* Rh7B3 (space group P63mc), (0001) surface: r²SCAN *CO adsorption energy ΔE from r2SCAN -2.393 eV